First-principles data

| formula | space group | case | functional | result |
|---|---|---|---|---|
| CaPtAl | P4/nmm | - | TM | DOS near E_F (about ±0.4 eV) 0.506 states/eV per atom |
| CrMnFeGa | F-43m, no. 216 | - | HSE | DOS near E_F (about ±0.4 eV) 0.114 states/eV per atom |
| MoCo3Si5 | I-4m2, no. 119 | substitutional Ni on the Co site (next to 8 Si), 1 out of 12 | GGA-PBEsol | DOS near E_F (about ±0.4 eV) 0.274 states/eV per atom |
| PdPt23Te12 | Cm, no. 8 | - | GGA-PBEsol | DOS near E_F (about ±0.4 eV) 0.467 states/eV per atom |
| Sc8As3Te4S | R-3m, no. 166 | neutral As vacancy, simulation box of 32 atoms | optB88-vdW | DOS near E_F (about ±0.4 eV) 0.582 states/eV per atom |
| Ti2Si | P-62m, no. 189 | - | revTPSS | DOS near E_F (about ±0.4 eV) 0.697 states/eV per atom |
| ScTiNi | Pnma | - | N12 | DOS near E_F (about ±0.4 eV) 0.941 states/eV per atom |
| La6CuSe5 | C2/m, no. 12 | neutral La vacancy (site 2 of 2), simulation box of 36 atoms | WC | DOS near E_F (about ±0.4 eV) 0.657 states/eV per atom |
| Hf4Cu4Ge2Si2Bi3Sb | Fmm2, no. 42 | - | r²SCAN | DOS near E_F (about ±0.4 eV) 0.255 states/eV per atom; mixing enthalpy with respect to P-4m2 Hf2Cu2GeSiSb2 and P-4m2 Hf2Cu2GeSiBi2 1.979 meV per atom |
| hexagonal Ti3Sn | - | substitutional Cu on the Sn site, 1 out of 6 | r²SCAN | DOS near E_F (about ±0.4 eV) 1.065 states/eV per atom |
| Sr2Ir3CuGa4 | P-4m2, no. 115 | - | GGA-PBEsol | DOS near E_F (about ±0.4 eV) 0.454 states/eV per atom |
| Pt2Sn3 | P6_3/mmc, no. 194 | substitutional Ge on the Pt site, dopant: Ge, 25% | HSE12s | DOS near E_F (about ±0.4 eV) 0.345 states/eV per atom |
| Y5Rh2Au | Fmmm, no. 69 | - | r2SCAN+SOC | DOS near E_F (about ±0.4 eV) 0.811 states/eV per atom |
| Sn2Si5C | Pm, no. 6 | neutral Sn-on-Si antisite (site 4 of 5), simulation box of 32 atoms | optB88-vdW | DOS near E_F (about ±0.4 eV) 0.223 states/eV per atom |
| TiRhCu | I4mm, no. 107 | neutral Cu-on-Ti antisite, simulation box of 27 atoms | r²SCAN | DOS near E_F (about ±0.4 eV) 0.521 states/eV per atom |
| Cu2MnGaSe4 | I-42m, no. 121 | neutral Mn vacancy, simulation box of 32 atoms | r²SCAN | DOS near E_F (about ±0.4 eV) 0.483 states/eV per atom; spin polarization near E_F 35.77 %; net magnetic moment of the simulation cell (spin only) 9.928 μ_B; largest single-site spin moment (m_max) 4.131 μ_B |